| crystal | space group | functional | result |
|---|---|---|---|
| Y₂NaS₃ | Immm, no. 71 | r²SCAN | magnetization M 0.00 μB per atom |
| Al₄SrO₆ | P3̄1c, no. 163 | r²SCAN | density 3.77 g/cm^3; energy relative to competing phases 105 meV atom⁻¹; atomisation energy per atom 6.04 eV per atom |
| La8Ga15SbO36 | Cm | r2SCANh | calculated energy band gap 2.81 eV |
| Cu₆Sr₅O₈ | Im3̄m, no. 229 | r²SCAN | density 5.66 g/cm^3; energy relative to competing phases 107 meV atom⁻¹; atomisation energy per atom 4.66 eV per atom |